Computed values

* tetragonal Mg₂Pt(211) in #140: DFT (r2SCAN) surface energy 1.23 J/m²
* tetragonal ordered Mg₀.₅Zn₀.₅Se(001) in #115: r2SCAN+rVV10 surface energy 0.66 J/m²
* trigonal AlSiCN(112̄0) in #156: DFT (r2SCAN) surface energy 2.66 J/m²
* orthorhombic Sc₂Ni₃Ge₅(010) in #36, nonmagnetic calculation: DFT (r2SCAN) surface energy 0.90 J/m²
* rhombohedral AgGa(SeO₄)₂(0001) in #148: r2SCAN+rVV10 (remark: may be polar) surface energy 1.01 J/m²
* hexagonal cobalt arsenide (CoAs) in #194, (202̄1) facet: r2SCAN+rVV10 surface energy 1.43 J/m²
* triclinic Li₃MnNb₄O₁₂(11̄0) in #1: DFT (r2SCAN) surface energy 0.99 J/m²
* Cd5Te4Se in P3m1, (10-10) surface: r2SCAN+rVV10 surface energy 0.33 J/m²